Simulation summary

| formula | system | functional | remark | result |
|---|---|---|---|---|
| thermal Mo ALD on Mo(321) using sequential pulses of CpMo(CO)2(allyl), O3 and H2 | doses: 10 Pa for 2 s then 100 Pa for 10 s then 100 Pa for 10 s, with 5 s purges | a mean-field microkinetic model on r2SCAN+rVV10//rev-vdW-DF2 (worse than guessing on published processes) | this model missed its lab check; every site acts as a step edge in the model; the precursor already loosens a ligand as it lands; the model has no sink for the precursor's carbon, so any that stays limits growth; saturation is unsure, as dense layers rebuild the surface; no growth of Mo, with solid MoO2 favoured; that may be false, as this functional puts deposition too far uphill | net per-cycle Mo growth at 100 °C 0.058 atoms/nm² |
| thermal ALD of Mo2N on Mo/N-terminated β-Mo2N(001) from MoO2Br2, then NH3, then H2 | doses: 10 Pa for 2 s then 100 Pa for 10 s then 100 Pa for 10 s, with 5 s purges | a mean-field microkinetic model on r2SCAN+rVV10//rev-vdW-DF2 (worse than guessing on published processes) | this model missed its lab check; the model lacks some of a nitride's states, so a lack of growth may be false; saturation is unsure, as dense layers rebuild the surface; no growth of Mo2N; that may be false, as this functional puts deposition too far uphill | net per-cycle Mo growth at 100 °C 0.00 atoms/nm²; net per-cycle N growth at 100 °C 0.00 atoms/nm²; net per-cycle Mo growth at 200 °C 0.00 atoms/nm²; net per-cycle N growth at 200 °C 0.00 atoms/nm²; net per-cycle Mo growth at 300 °C 0.00 atoms/nm²; net per-cycle N growth at 300 °C 0.00 atoms/nm² |
| thermal ALD of MoSi2 on Mo/Si-terminated tetragonal MoSi2(110) from MoF5, then Si3H8 | doses: 10 Pa for 2 s then 100 Pa for 10 s, with 5 s purges | a mean-field microkinetic model on optB88-vdW//rev-vdW-DF2 (worse than guessing on published processes) | this model missed its lab check; growth from the precursor alone may be false; some by-products' volatility is assumed; self-limited growth | net per-cycle Mo growth at 100 °C 4.2 atoms/nm²; net per-cycle Si growth at 100 °C 8.5 atoms/nm² |
| thermal ALD of Mo5Si3 on Si-terminated Mo5Si3(110) from MoCl4, then SiH3Cl | doses: 10 Pa for 2 s then 100 Pa for 10 s, with 5 s purges | a mean-field microkinetic model on optB88-vdW//rev-vdW-DF2 (worse than guessing on published processes) | this model missed its lab check; some by-products' volatility is assumed; no growth of Mo5Si3; that may be false, as this functional puts deposition too far uphill | net per-cycle Mo growth at 100 °C 0.00 atoms/nm²; net per-cycle Si growth at 100 °C 0.010 atoms/nm²; net per-cycle Mo growth at 200 °C 0.00 atoms/nm²; net per-cycle Si growth at 200 °C 0.00 atoms/nm²; net per-cycle Mo growth at 300 °C 0.00 atoms/nm²; net per-cycle Si growth at 300 °C 0.0099 atoms/nm² |